## copper dialuminide [I4/mcm, no. 140], titanium incorporated on the aluminum sublattice, θ phase structure, 96-site supercell
DFT-r2SCAN results
remark: leaves out electrons at density maxima between the atoms
Bader charge on Ti: 1.12 e

## clean TiN(100) surface, surface Ti atom (bonded to 5 N, and to N of the adsorbate; 0.2 Å above the adsorbate-free surface's top heavy atom) beside the adsorbed product of the step Hf(NMe2)4 → Hf(NMe2)3* + NMe2*, coverage 0.86 per nm²
r²SCAN on r²SCAN+rVV10 geometries results
remark: the program warned about the relaxation's electronic state; the product may have lower forms
Ti Bader charge (ground state): 1.96 e
final-state Bader charge of Ti, including the core-hole charge: 1.58 e

## isolated Ti atom on suspended single-layer h-BN containing a hexavacancy (one hexagonal ring removed), where it lands
r²SCAN+rVV10 results
Bader charge of Ti: 1.43 e
Hirshfeld moment on Ti: 1.37 μB
total magnetic moment: 2 μB
nearest-neighbor Ti–N distance: 2.06 Å
nearest-neighbor Ti–B distance: 2.34 Å

## β-Si3N4 (0001) with surface densities of 6.0 nm⁻² for NH2 and 6.0 nm⁻² for NH, Ti atom (in C6H18N3Ti; bonded to 3 N, and to N of the surface) of the adsorbed product of the step N-H* + Ti(NMe2)4 → N-Ti(NMe2)3* + HNMe2, coverage 0.67 per nm²
r²SCAN on r²SCAN+rVV10 geometries results
remark: the product may have lower forms
Ti Bader charge (ground state): 2.05 e

## clean C54 TiSi2(001) surface, surface Ti atom (bonded to 7 Si, and to Cl and 2 Si of the adsorbate; 0.1 Å above the adsorbate-free surface's top heavy atom) beside reacted Si2Cl6 (split into Cl2Si2 (on Si and Ti), 3 × Cl (on Ti) and Cl (on Si and Ti)), coverage 0.64 per nm²
r²SCAN on r²SCAN+rVV10 geometries results
remark: the thin slab distorts; the surface is metastable, as it has a lower form; other products may be lower
Ti Bader charge (ground state): 1.35 e
final-state Bader charge of Ti, including the core-hole charge: 0.95 e

## monoclinic HfO2(001) between TiN(111) electrodes, Ti atom (bonded to 3 N at 2.04 to 2.07 Å and 1 Hf at 2.87 Å; in the electrode's outer plane) in a stack
DFT-r2SCAN results
remark: one small model of the interface
Ti Bader charge (ground state): 0.98 e

## amorphous HfO2 and amorphous SiO2 between TiN(001) electrodes with 1.7 more O per nm², Ti atom (bonded to 5 N at 2.00 to 2.14 Å and 1 H at 2.22 Å; bonded to the added H; in the electrode's outer plane against the amorphous HfO2) at H on O's site (2.1 Å into the amorphous HfO2 from the electrode's outer plane) in a stack
DFT-r2SCAN results
remark: one small model of the interface
Ti Bader charge (ground state): 1.84 e

## bare rutile TiO2(110), surface Ti atom (bonded to 5 O, and to N of the adsorbate; 0.9 Å below the adsorbate-free surface's top heavy atom) beside the adsorbed product of the step SiMe3(NMe2) → SiMe3* + NMe2*, coverage 0.87 per nm²
r²SCAN on r²SCAN+rVV10 geometries results
remark: the product may have lower forms
Ti Bader charge (ground state): 2.23 e
final-state Bader charge of Ti, including the core-hole charge: 2.02 e

## one titanium atom on an unsupported 1T-phase TiS2 monolayer with one sulfur vacancy on the upper side, where it lands from above
r²SCAN+rVV10 results
Bader charge of Ti: 1.23 e
Hirshfeld moment on Ti: 1.23 μB
total magnetic moment: 2.07 μB
nearest-neighbor Ti–S distance: 2.30 Å
closest Ti-Ti contact: 2.81 Å

## single Ti atom on freestanding 1H-TaS2 monolayer with one S vacancy in the top S layer, where it lands from below
rev-vdW-DF2 results
Bader charge of Ti: 1.33 e
Hirshfeld moment on Ti: 0.00 μB
total magnetic moment: 0 μB
nearest-neighbor Ti–S distance: 2.25 Å
nearest-neighbor Ti–Ta distance: 2.94 Å

## Si(100)-(2×1) with two H atoms per dimer, one at each end, Ti atom (in C6H18N3Ti; bonded to 3 N, and to Si of the surface) of the adsorbed product of the step Si-H* + Ti(NMe2)4 → Si-Ti(NMe2)3* + HNMe2, coverage 0.85 per nm²
r²SCAN on r²SCAN+rVV10 geometries results
remark: the product may have lower forms
Ti Bader charge (ground state): 1.87 e
final-state Bader charge of Ti, including the core-hole charge: 1.53 e
Bader electron gain ΔN of the adsorbate in response to core ionization (overestimates the transferred charge): 0.48

## one Ti atom on free-standing monolayer 1H-MoS2 with two S vacancies, one in each face and as close as they can be, at 2% biaxial tension, where it lands
r²SCAN+rVV10 results
Bader charge of Ti: 1.16 e
Hirshfeld moment on Ti: 0.00 μB
total magnetic moment: 0 μB
nearest-neighbor Ti–Mo distance: 2.55 Å

## gallium(III) antimonide [F-43m, no. 216], Ti solute atom at an Ga lattice site, coherent TB on (111),, a rotation twin, charge +1
DFT-r2SCAN results
QTAIM charge of Ti in the site adjacent to the fault plane: 1.35 e
nearest-neighbour distance of Ti at the site closest to the fault plane: 2.683 Å
Bader charge of Ti far from the fault: 1.35 e
Ti nearest-neighbour distance far from the fault plane: 2.692 Å

## tungsten hemicarbide [P-31m, no. 162], titanium diffusing by the vacancy mechanism, on W's site, paired with a vacancy of W
DFT-r2SCAN results
net Bader charge of the Ti atom in the transition state: 1.43 e
Ti magnetic moment at the saddle point: 0.0 μB
saddle-point relaxation volume: -3.8 Å3
d_min(Ti-C) at the TS: 2.07 Å
d_min(Ti-W) at the TS: 2.59 Å

## am-Al2O3 with a surface OH concentration of 7.2 per nm², Ti atom (bonded to 4 O, and to O of the surface) of intact adsorbed Ti(OMe)4, coverage 0.90 per nm²
r²SCAN on r²SCAN+rVV10 geometries results
remark: one small patch, and a learned potential made the glass; the surface is metastable, as it has a lower form
Ti Bader charge (ground state): 2.24 e

## CoSi2 [Fm-3m], Ti on Co's site
DFT-r2SCAN results
Bader charge on Ti: 1.13 e
magnetic moment on the Ti atom: 0.0 μB
Ω_rel: 10.3 Å3
shortest Ti-Si interatomic distance: 2.38 Å